DFT results

HZO (P2_12_12) / HSE06 / theoretical least direct gap 6.08 eV
Ca2VN3 (Cmc2_1) / r2SCAN+rVV10 / theoretical least direct gap 1.46 eV
Rb2TeSe4 (C2/m) / HSE06 / theoretical least direct gap 1.79 eV
LiGeON (Pca2_1) / HSE06 / theoretical least direct gap 5.12 eV
Tl2HfF6 (Fm-3m) / HSE06 / theoretical least direct gap 6.03 eV
NaZr2S3Cl3 (P31m) / HSE06 / theoretical least direct gap 3.79 eV
Li2Cd2W2O9 (P-3c1) / r²SCAN / theoretical least direct gap 3.24 eV
Cs2KWO3F3 (R3m) / HSE06 / theoretical least direct gap 6.16 eV